DFT results

PET-OMat-S (machine-learned potential) gives AuScTe₂ in P-3m1 an elastic stiffness coefficient c11 of 77.29 GPa, an elastic stiffness coefficient c12 of 45.41 GPa, an elastic stiffness coefficient c13 of 50.19 GPa, an elastic stiffness coefficient c33 of 87.36 GPa and an elastic stiffness coefficient c44 of 3.33 GPa. DFT (PBE) gives TiGe in F-43m (remark: doubtful: the cell is unstable against strain in DFT) an elastic stiffness coefficient c11 of 52.22 GPa, an elastic stiffness coefficient c12 of 65.23 GPa and an elastic stiffness coefficient c44 of -10.82 GPa. DFT (PBEsol) predicts that K5AgTe3 in P-62m has an elastic stiffness coefficient c11 of 22.95 GPa, an elastic stiffness coefficient c12 of 19.20 GPa, an elastic stiffness coefficient c13 of 0.08 GPa, an elastic stiffness coefficient c33 of 19.41 GPa and an elastic stiffness coefficient c44 of -3.88 GPa. PET-OMAD-S+D3(BJ) (machine-learned potential) predicts that Al₂TeSe in R3m has an elastic stiffness coefficient c11 of 75.47 GPa, an elastic stiffness coefficient c12 of 28.70 GPa, an elastic stiffness coefficient c13 of 17.63 GPa, an elastic stiffness coefficient c33 of 52.35 GPa and an elastic stiffness coefficient c44 of 0.78 GPa. rVV10 predicts that SnMgO₂ in P4mm (remark: doubtful: the cell is unstable against strain in DFT) has an elastic stiffness coefficient c11 of 98.21 GPa, an elastic stiffness coefficient c12 of 75.25 GPa, an elastic stiffness coefficient c13 of 8.00 GPa, an elastic stiffness coefficient c33 of 17.60 GPa and an elastic stiffness coefficient c44 of -4.87 GPa. MACE-MPA-0 (machine-learned potential) predicts that Ni₃Ag₂Cu₃In₄ in P3m1 has an elastic stiffness coefficient c11 of 133.2 GPa, an elastic stiffness coefficient c12 of 127.4 GPa, an elastic stiffness coefficient c13 of 66.50 GPa, an elastic stiffness coefficient c33 of 119.2 GPa and an elastic stiffness coefficient c44 of -46.51 GPa. PET-OMat-S (machine-learned potential) gives Ag₂AuSn in P3m1 an elastic stiffness coefficient c11 of 78.49 GPa, an elastic stiffness coefficient c12 of 77.06 GPa, an elastic stiffness coefficient c13 of 61.80 GPa, an elastic stiffness coefficient c33 of 128.4 GPa and an elastic stiffness coefficient c44 of 7.40 GPa. PET-OMat-S (machine-learned potential) gives AgInSSe in R3m an elastic stiffness coefficient c11 of 103.9 GPa, an elastic stiffness coefficient c12 of 47.60 GPa, an elastic stiffness coefficient c13 of 44.49 GPa, an elastic stiffness coefficient c33 of 88.33 GPa and an elastic stiffness coefficient c44 of -1.58 GPa. rVV10 predicts that CaSnO2 in P4mm (remark: doubtful: the cell is unstable against strain in DFT) has an elastic stiffness coefficient c11 of 65.59 GPa, an elastic stiffness coefficient c12 of 73.20 GPa, an elastic stiffness coefficient c13 of 21.19 GPa, an elastic stiffness coefficient c33 of 23.39 GPa and an elastic stiffness coefficient c44 of 3.76 GPa. DFT (PBE) predicts that LaLuO₃ in P3m1 (remark: doubtful: the cell is unstable against strain in DFT) has an elastic stiffness coefficient c11 of 205.4 GPa, an elastic stiffness coefficient c12 of 141.2 GPa, an elastic stiffness coefficient c13 of 77.29 GPa, an elastic stiffness coefficient c33 of 141.7 GPa and an elastic stiffness coefficient c44 of 62.29 GPa. MACE-MPA-0 (machine-learned potential) predicts that PbHgTe₂ in P-4m2 has an elastic stiffness coefficient c11 of 36.83 GPa, an elastic stiffness coefficient c12 of 24.78 GPa, an elastic stiffness coefficient c13 of 29.44 GPa, an elastic stiffness coefficient c33 of 38.80 GPa and an elastic stiffness coefficient c44 of -8.40 GPa. PET-OMat-S (machine-learned potential) predicts that Pb5C3Ge2 in R3m has an elastic stiffness coefficient c11 of 71.88 GPa, an elastic stiffness coefficient c12 of 23.81 GPa, an elastic stiffness coefficient c13 of 15.15 GPa, an elastic stiffness coefficient c33 of 53.00 GPa and an elastic stiffness coefficient c44 of -7.94 GPa. MACE-MPA-0 (machine-learned potential) gives P₄As in I4/mmm an elastic stiffness coefficient c11 of 141.8 GPa, an elastic stiffness coefficient c12 of 51.54 GPa, an elastic stiffness coefficient c13 of 55.29 GPa, an elastic stiffness coefficient c33 of 195.0 GPa and an elastic stiffness coefficient c44 of -7.94 GPa. PET-MAD-S 1.6 (machine-learned potential) gives YPb₂Ge₂ in P-3m1 an elastic stiffness coefficient c11 of 81.83 GPa, an elastic stiffness coefficient c12 of 26.99 GPa, an elastic stiffness coefficient c13 of 19.47 GPa, an elastic stiffness coefficient c33 of 37.38 GPa and an elastic stiffness coefficient c44 of -1.19 GPa. DFT (PBE) gives MoRu₂Al in Fm-3m an elastic stiffness coefficient c11 of 323.4 GPa, an elastic stiffness coefficient c12 of 205.1 GPa, an elastic stiffness coefficient c44 of 108.9 GPa, a Poisson's ratio (Voigt–Reuss–Hill average) of 0.344, a polycrystalline P-wave velocity of 6.158 km/s and a polycrystalline transverse sound velocity of 3.004 km/s. MACE-MPA-0 (machine-learned potential) predicts that ZnPbSe2 in P4mm has an elastic stiffness coefficient c11 of 50.61 GPa, an elastic stiffness coefficient c12 of 64.11 GPa, an elastic stiffness coefficient c13 of 2.27 GPa, an elastic stiffness coefficient c33 of 18.41 GPa and an elastic stiffness coefficient c44 of 0.43 GPa.